{"formula": "gas-phase dissociation c-C3F6 → C3F5 (SMILES F[C]1C(F)(F)C1(F)F) + F", "case": "parent molecule: hexafluorocyclopropane", "xc": "r²SCAN-D4//ωB97X-D3(BJ)", "remark": "not checked against measurements", "bond strength (BDE, 0 K) [eV]": 4.82}
{"formula": "self-trapped holes (a peroxide at charge +2) in amorphous InGaZnO4 of low density (5.24 g/cm³)", "case": "on atoms within a few Å of an O site at the top of the valence band, originally bonded to Zn at 1.83 Å, Zn at 1.90 Å, In at 2.11 Å, Fermi level at the conduction band minimum, against the perfect film", "xc": "HSE06 (relaxed in HSE06)", "remark": "a learned potential made the glass; not checked against measurements, and a related check on crystals missed; one site in one model", "defect formation energy, q = +2 [eV]": 4.31}
{"formula": "layer of H adatoms on the Al-terminated (001) surface of θ-phase CuAl2", "case": "1.46 nm² cell", "xc": "rev-vdW-DF2", "electron work function at a surface coverage of 0.7 nm⁻² [eV]": 4.22, "average Bader charge per adsorbate at a coverage of 0.7 nm⁻² [e]": -0.71, "electron work function at a surface coverage of 2.7 nm⁻² [eV]": 4.36, "average Bader charge per adsorbate at a coverage of 2.7 nm⁻² [e]": -0.76, "electron work function at a surface coverage of 5.5 nm⁻² [eV]": 4.43, "average Bader charge per adsorbate at a coverage of 5.5 nm⁻² [e]": -0.79}
{"formula": "β-Si3N4", "case": "P_Si–P_Si complex, charge -2", "xc": "r2SCAN", "remark": "such values missed their lab check", "N 1s E_B(defective) − E_B(pristine) in the initial-state picture for an atom 3.7 Å from the defect centre [eV]": -0.10, "Si 2p E_B(defective) − E_B(pristine) in the initial-state picture for an atom 3.7 Å from the defect centre [eV]": -0.50, "N 1s E_B(defective) − E_B(pristine) in the initial-state picture for an atom 3.8 Å from the defect centre [eV]": -0.13, "Si 2p E_B(defective) − E_B(pristine) in the initial-state picture for an atom 4.0 Å from the defect centre [eV]": -0.62}
{"formula": "wurtzite CdS", "case": "W_Cd", "xc": "DD-RSH-CAM", "nearest-neighbour W–S distance, charge state +4 [Å]": 2.20, "displacement of W from the lattice site in charge state +4 [Å]": 0.02, "nearest-neighbour W–S distance, charge state +3 [Å]": 2.24, "displacement of W from the lattice site in charge state +3 [Å]": 0.02, "nearest-neighbour W–S distance, charge state +2 [Å]": 2.32, "displacement of W from the lattice site in charge state +2 [Å]": 0.02}
{"formula": "the reaction cyclo[CH(O)CH2CH2CHCHCH2CH2CH]* + O* → cyclo[CCH2CH2CH(O)CHCH2CH2CH]* + OH* on Rh(111)", "xc": "harmonic transition-state theory on RPBE//rev-vdW-DF2", "log10 of the forward rate coefficient in s⁻¹ per surface site at 200 °C, for unit coverages of the reactants": 2.1, "log10 of the forward rate coefficient in s⁻¹ per surface site at 300 °C, for unit coverages of the reactants": 4.1, "log10 of the forward rate coefficient in s⁻¹ per surface site at 400 °C, for unit coverages of the reactants": 5.5, "log10 of the reverse rate constant in s⁻¹ at 300 °C, per site at unit coverages": 3.4}
{"formula": "gaseous TiF2(NH2)⁻", "case": "singlet, anion of: amidodifluorotitanium", "xc": "ωB97X-D3(BJ)", "remark": "a ground state's spin is unsure", "center-to-ligand Ti-F separation [Å]": 1.864, "R_Ti–N [Å]": 1.986, "θ_F-Ti-F [deg]": 121, "∠F–Ti–N [deg]": 119}
{"formula": "CuAu-I ordered GaInAs2", "case": "Ir_Ga, net spin 1 μB at charge +1 and 2 μB at charge 0", "xc": "HSE06", "remark": "the spin is unsure; from an extrapolated curve; such barriers missed their lab check, and real ones can be far lower", "height of the crossing point above the initial-state minimum in the configuration coordinate diagram, hole capture at q = 0 [eV]": 0.11}
{"formula": "isolated silver adatom at an A step on Ag(111)", "xc": "PBEsol", "remark": "the same calculation in r2SCAN+rVV10 missed its lab check on barriers", "hopping activation energy on the upper side of the step, on the terrace [eV]": 0.070, "activation energy for adatom hopping along the foot of the step [eV]": 0.311, "E_a for step descent by hopping (initial state at the upper step edge) [eV]": 0.475, "step-edge (Ehrlich–Schwoebel) barrier for interlayer hopping, descent saddle minus terrace saddle [eV]": 0.404, "activation energy for step descent via the exchange mechanism, starting at the upper edge [eV]": 0.399, "Schwoebel barrier for exchange at the step edge (descent saddle less terrace saddle) [eV]": 0.328}
{"formula": "bare monoclinic HfO2(-111)", "case": "etch step CF3I(g) → CF3 (on 1 Hf and 1 O) + I (on 2 Hf) (CF3I breaking its C-I bond), 1.31 nm² cell", "xc": "RPBE//r²SCAN+rVV10", "remark": "not checked against measurements", "reaction barrier with respect to the adsorbed reactant [eV]": 1.78, "transition-state energy relative to the separated reactants [eV]": 2.10, "E_a,rev [eV]": 3.39, "maximum energy climb along the reaction path, from any state to a later one [eV]": 2.10}
{"formula": "uncovered (110) face of tungsten", "case": "O atom (bonded to H and C, and to W of the surface; donating an H bond to O) of intact adsorbed acetylacetone (enol), coverage 0.88 per nm²", "xc": "PBEsol ΔSCF on r²SCAN+rVV10 geometries", "remark": "not checked against measurements", "core-level O 1s binding-energy shift (relative to O bonded to H and C in gaseous Hacac, after adding the adsorbate-free surface's work function) [eV]": -0.89}
{"formula": "LuAgSi", "sg": "P-62m", "case": "r2SCAN structure", "xc": "r²SCAN + spin-orbit coupling + Boltzmann transport with a constant mean free path", "remark": "not checked against measurements", "[ρ(B) − ρ(0)]/ρ(0) (orbital, B ⊥ J, mean of three axes, Bλ = 100 T nm) [%]": 2.3, "[ρ(B) − ρ(0)]/ρ(0) (orbital, B ⊥ J, mean of three axes, Bλ = 1000 T nm) [%]": 88, "longitudinal orbital magnetoresistance Δρ/ρ at Bℓ = 100 T nm, averaged over three axes [%]": 0.59, "longitudinal orbital magnetoresistance Δρ/ρ at Bℓ = 1000 T nm, averaged over three axes [%]": 13}
{"formula": "gas-phase ion-pair formation e⁻ + GaMe2(iBu) → GaMe2⁻ + iBu⁺ (rearranged) + e⁻", "xc": "r²SCAN-D4//ωB97X-D3(BJ)", "remark": "not checked against measurements", "thermochemical reaction threshold ΔE(0 K) [eV]": 8.42}
{"formula": "a-In–Ga–Zn–O with cation ratio In:Ga:Zn = 2:1:3", "case": "O atom (bonded to 2 In, 1 Ga and 1 Zn; 3.89 Å from the defect) at interstitial H (charge +1; as a hydroxyl; nearest metals Ga at 2.4 Å, In at 2.6 Å, In at 2.7 Å, In at 2.8 Å and In at 3.1 Å)", "xc": "HSE06 on r²SCAN geometries", "remark": "such values missed their lab check; a learned potential made the glass", "nuclear quadrupole coupling constant C_Q of ¹⁷O [MHz]": -3.00}
{"formula": "a-In–Ga–Zn–O with cation ratio In:Ga:Zn = 1:3:2", "case": "O atom (bonded to 3 Ga; 2.84 Å from the defect) at an O vacancy holding two H (charge 0; as two H on metals; the missing O was bonded to 2 Ga and 1 Zn; nearest metals Ga at 1.9 Å, Ga at 2.0 Å, Zn at 2.2 Å, Ga at 3.1 Å and Ga at 3.2 Å)", "xc": "r2SCAN", "remark": "not checked against measurements; a learned potential made the glass; with the core hole its sign may differ", "O 1s XPS binding energy shift (initial-state approximation) referenced to the mean of all O sites in the defect-free film [eV]": 0.36, "O 1s binding energy shift without final-state effects, relative to the same atom in the absence of the defect [eV]": -0.10}
{"formula": "α-SnO", "sg": "P4/nmm", "case": "Cr_i", "xc": "r²SCAN+rVV10", "nearest-neighbour Cr–O distance, charge state +1 [Å]": 1.94}
{"formula": "PO* on Al/Ir-terminated IrAl(110)", "xc": "rev-vdW-DF2", "remark": "this method missed its lab check", "E_form (ref. H2O(g), PH3(g), H2(g)) [eV]": -1.73}
{"formula": "otherwise H-covered Si(001)-2×1", "case": "band of the bend of SiH bonded to Cl and two Si (the higher in wavenumber of 2 such; one mode per cell) at the reacting site before the step Cl* + H* → HCl(g) (with one atom from each of two neighbouring top atoms that aren't dimerised (SiH-Cl and GeH-H); each site atom also has an outer H), 2.4 nm² cell", "xc": "PBEsol", "remark": "not checked against measurements; rough, from few k-points", "sum of the two in-plane components of the infrared intensity per cell [km/mol]": 2.7}
{"formula": "wurtzite GaN with Sc on 33.3% of the cation sites, with the dopants filling whole columns along c", "case": "stress-free, Ga32Sc16N48 cell", "xc": "r2SCAN", "remark": "not checked against measurements", "static k value perpendicular to the c-axis at fixed strain": 10.76, "ε_33^S (static)": 12.73}
{"formula": "transition state of the gas-phase reaction Mo(MeCp)(CO)(NO) + Si(OH)2(OSiH3)2 → MoH(OSi(OH)(OSiH3)2)(MeCp)(CO)(NO)", "case": "singlet path; second reactant: a molecular model of a geminal silanol; surface modeled: silica", "xc": "ωB97X-D3(BJ)", "d(H–O) of the breaking bond [Å]": 1.39, "Mayer bond order (MBO) of the H–O bond being broken": 0.27, "interatomic distance R(Mo-H) of the incipient bond [Å]": 1.74, "Mayer bond order of the forming Mo-H bond": 0.47, "interatomic distance R(Mo-O) of the incipient bond [Å]": 2.14, "Mayer bond order of the forming Mo-O bond": 0.43}
{"formula": "F on O's site in amorphous In-Zn oxide (In:Zn = 2:1)", "case": "at an O site originally bonded to Zn at 1.89 Å, Zn at 1.98 Å, In at 2.15 Å, In at 2.18 Å", "xc": "HISS", "remark": "a learned potential made the glass; not checked against measurements; one site in one model", "reaction energy ΔE for V_O (charge +2) + ½F2 → filled site (charge +1) with E_F at the conduction band minimum (negative if favourable) [eV]": -4.05}
{"formula": "free-standing HfO2 slab (parent phase: monoclinic P21/c, orientation: (-111), cation layers: 6)", "case": "bare, doped with 1 Ca for Hf and 1 O vacancy per 44 Å² cell, dopants in the outermost cation layer", "xc": "r²SCAN on r²SCAN+rVV10 geometries", "remark": "not checked against measurements", "solution energy (taking up rock-salt CaO and giving off monoclinic HfO2) [eV per Ca]": -0.648, "E_vac offset change vs. undoped film (dopant-side face − far face) [eV]": -0.91}
{"formula": "CO2* on Ni(111)", "xc": "detailed balance with unit sticking on optB88-vdW//rev-vdW-DF2", "remark": "the same calculation in rev-vdW-DF2 missed its lab check on binding energies", "log10 k_des(200 °C) in s⁻¹": 11.9, "log10 k_des(300 °C) in s⁻¹": 12.1, "log10 k_des(400 °C) in s⁻¹": 12.3}
{"formula": "near-interface oxygen vacancy in a-Al2O3/a-InGa3Zn2O8", "case": "2.6 Å into the amorphous InGa3Zn2O8 from interface 1, at a site bonded to 1 Ga + 2 Zn", "xc": "r2SCAN", "remark": "one site in one model; a metastable level in HSE06; the glass itself may hold the carrier; the same calculation in HSE06 missed its lab check", "+1/0 trap level above the valence band edge of amorphous InGa3Zn2O8 [eV]": 1.20}
{"formula": "As substituting for Si at the coincidence interface of B20 CoSi(001) with Ta-terminated WC-type TaN(0001)", "case": "one solute atom per 1.54 nm², matched at 8:21 surface cells, rotated by 0°, TaN strained by -0.5% and -1.5%", "xc": "RPBE", "remark": "not checked against measurements; an idealized interface, with no sites tried inside the TaN; the interface was relaxed in a higher electronic state", "segregation energy at the most stable site, relative to a substitutional site in bulk CoSi (negative = favorable segregation) [eV]": -0.61}
{"formula": "clean NiAl(110)", "case": "C atom (bonded to H, C and S, and to Al of the surface; one of 2 alike) of intact adsorbed thiophene, coverage 1.08 per nm²", "xc": "PBEsol ΔSCF on r²SCAN+rVV10 geometries", "remark": "its lab check passed, but had no case like this", "E_B(C 1s) (E_F = 0, calibrated to one experimental line) [eV]": 284.04}
{"formula": "single Ir adatom on bare rutile TiO2(110)", "case": "unreacted with the surface", "xc": "r²SCAN+rVV10", "remark": "this method missed its lab check; depends on the slab's thickness", "energy required to remove the adatom from the surface to vacuum as a free atom [eV]": 2.67}
{"formula": "Ge-doped wurtzite Zn0.67Mg0.33O with Ge on 2.08% of cation sites and charge-compensating vacancies on 2.08% of cation sites", "case": "stress-free, one quasi-random Zn30Mg16GeO48 cell, single domain", "xc": "PBEsol", "remark": "the same calculation in r2SCAN+rVV10 missed its lab check", "d33 [pm/V]": 15.8, "d31 [pm/V]": -6.9, "d15 [pm/V]": -11.2, "d33,f piezo coefficient of a clamped thin film (c-axis direction) [pm/V]": 8.00}
{"formula": "reaction Al(N(CH3)2)(C2H5)* → Al(N(CH3)2)* + C2H5* on Al/Sc-terminated Al3Sc(111)", "xc": "RPBE//rev-vdW-DF2", "E_TS − E_IS, with the adsorbed reactant as initial state [eV]": 1.24}
{"formula": "amorphous In-Ga mixed oxide with a molar In-to-Ga ratio of 1:5", "case": "O atom (bonded to 1 In and 3 Ga; 3.00 Å from the defect) at an O vacancy (charge 0; the missing O was bonded to 3 Ga; nearest metals Ga at 1.5 Å, Ga at 1.6 Å, Ga at 2.2 Å, Ga at 3.5 Å and Ga at 3.9 Å)", "xc": "LAK on r²SCAN geometries", "remark": "such values missed their lab check; a learned potential made the glass", "nuclear quadrupole coupling constant C_Q of ¹⁷O [MHz]": -2.82}
{"formula": "pristine W(110) compared to a-SiO2 with a surface OH density of 4.1 per nm²", "case": "initial uptake of HfCl4 after the inhibitor 2,2,6,6-tetramethyl-3,5-heptanedione (enol) (100 Pa; a full layer wherever it stays), precursor at 10 Pa", "xc": "transition-state theory on r²SCAN+rVV10 (no better than guessing on published processes)", "remark": "this method missed its lab check on sticking probabilities; first steps on ideal surfaces, not a film's selectivity; one patch of a glass that a learned potential made; the slab has a lower form; this approach missed its lab check on selectivity; uptake on SiO2 is rough; uptake on W(110) is rough", "orders of magnitude by which uptake on W(110) is faster than on SiO2 at 150 °C": -7.8, "orders of magnitude by which uptake on W(110) is faster than on SiO2 at 250 °C": -5.5, "orders of magnitude by which uptake on W(110) is faster than on SiO2 at 350 °C": -4.8}
{"formula": "SnF4(001)", "case": "reaction Sn* + 4 F* + 2 CH4(g) → Sn vacancy + SnF2(CH3)2(g) + 2 HF(g) at a top Sn atom (originally bonded to 6 F), 1.65 nm² cell", "xc": "r²SCAN+rVV10", "remark": "this method missed its lab check on which materials etch", "overall reaction energy per atom removed [eV]": 5.64}